Computed values

| Compound | Space group | Case | observed | Method | Remark | Result |
|---|---|---|---|---|---|---|
| hcp Zn | P63/mmc | (0001) surface, 12.4 Å film | work function 4.26 eV ((0001) face, photoelectric) | GGA-PBE | - | WF 4.07 eV |
| MoS2Se2V | P-6m2, #187 | neutral vacant vanadium site (Va_V), 24-atom cell, from the pure elements | - | MACE-MPA-0 (machine-learned potential) | doubtful: it includes the strain energy of another functional's geometry | defect formation energy 4.63 eV |
| GaIn2S3Se | P3m1, #156 | two-dimensional (2D) nanosheet, 1 layer | - | PET-MAD-S 1.6 (machine-learned potential) | doubtful: it includes the strain energy of another functional's geometry | formation energy per atom -0.64 eV per atom |
| Ba2MnO3 | C2/c, #15 | (001)-oriented surface, 6.3 Å film | - | GGA-PBE | not the ground state | magnetization M 0.83 Bohr magnetons per atom |
| AlGaInSb3 | Imm2, #44 | - | - | PBE+D3(BJ) | doubtful: it includes the strain energy of another functional's geometry | formation energy per atom -0.07 eV per atom |
| HfS4V | P-3m1, #164 | - | - | LDA | - | electronic density of states near the Fermi level (within about 0.4 eV) 0.437 states/eV per atom; spin polarization near the Fermi level 61.18 %; largest local magnetic moment (spin contribution) 1.051 μ_B |
| Na8Tl2Cl3F5Br2 | Pm | - | - | GGA-PBEsol | doubtful: the cell and its end members may not have kept one structure | mixing enthalpy with respect to R-3m Na4TlCl4Br and R-3m Na4TlF4Br 25.07 meV/atom |
| CoFeMnPt | P4mm, #99 | (110)-oriented surface, 8.2 Å film | - | GGA-PBE | doubtful | electronic density of states near the Fermi level (within about 0.2 eV) 0.593 states/eV per atom |
| CoNiRu | Imm2, #44 | (010)-oriented surface, 5.3 Å film | - | LDA | - | WF 5.04 eV |
| Cu2S2Se2SnZn | P1, #1 | - | - | BLYP | doubtful: it includes the strain energy of another functional's geometry | formation energy per atom -0.40 eV per atom |
| ordered Ba0.5Sr0.5Zr0.5Ti0.5O3 | Pmmm, #47 | - | - | PBEsol+U | doubtful: it includes the strain energy of another functional's geometry | mixing enthalpy with respect to P4/mmm Ba2ZrTiO6 and P4/mmm Sr2ZrTiO6 1.992 meV/atom |
| Au | Fm-3m | - | bulk modulus 167 GPa (fcc, 298 K) | GGA-PBEsol | - | bulk modulus 175 GPa |
| ordered In0.5GaAl0.5O3 | R3, #146 | neutral vacant O site (Va_O) (site 2 of 2), 40-atom cell | - | GGA-PBEsol | - | average nearest-neighbor outward relaxation at the defect site -0.047 Å; maximum host-atom displacement 0.374 Å |
| Sr2N (distrontium nitride) | R-3m, #166 | (11-20)-oriented surface, 7.6 Å film | - | LDA | - | ionization energy 2.32 eV |
| ordered Cd0.5Hg0.5Se0.5Te0.5 | P3m1, #156 | (11-20)-oriented surface, 9.1 Å film | - | r²SCAN+rVV10 | doubtful: it includes the strain energy of another functional's geometry | surface formation energy 0.26 J m⁻² |
| BiCu2Sn | P-6m2, #187 | - | - | GGA-PBE | - | unit-cell parameter a 4.323 Å; c 5.147 Å |